* interstitial H near the interface of Si3N4 on Si(111), 0.1 Å into the amorphous Si3N4 from interface 2, bonded to 1 N at charge +1, bonded to 1 Si at charge -1: HISS (remark: one site in one model; shallow levels aren't counted) most stable defect charge state with the Fermi energy at the top of the silicon valence band 1 e, equilibrium defect charge for the Fermi level at E_C of Si -1 e
* As-for-Si substitution near the Si₄O₅N₂/Si(001) interface, 1.6 Å into the amorphous Si4O5N2 from interface 2, at a site bonded to 1 N + 3 O: hybrid DFT (HSE06) (remark: one site in one model; shallow levels aren't counted; includes a wider rearrangement of the stack) most stable defect charge state with the Fermi energy at the top of the silicon valence band 1 e, equilibrium defect charge for the Fermi level at E_C of Si -1 e
* 2 added Cl at a regular Si-Si bond near the nitridated SiO₂/Si(001) interface, 1.2 Å into the Si from interface 1: TASK (remark: one site in one model; shallow levels aren't counted; the passivant doesn't stay bonded at the defect; the defect moves or rebonds away from this site) most stable defect charge state with the Fermi energy at the top of the silicon valence band 0.00 e, equilibrium defect charge for the Fermi level at E_C of Si -2 e